Calculated properties

crystal	space group	theory	result
hafnium zinc nitride (Hf2ZnN)	P63/mmc	PBEsol	electrical resistivity of a square nanowire 8 nm wide at room temperature 47.3 μΩ cm
copper mercury aluminum telluride (CuHg2AlTe4)	I-42m	r2SCAN+rVV10	cell volume per atom 30.6 Å^3/atom